## magnesium zinc selenide MgZnSe2 (P-4m2, no. 115), substitutional tellurium on the selenium site (TeSe), an ordered alloy
DFT-HSE06 results
nearest-neighbour Te–Se distance, charge state +2: 2.61 angstrom
displacement of Te from the lattice site in charge state +2: 0.71 angstrom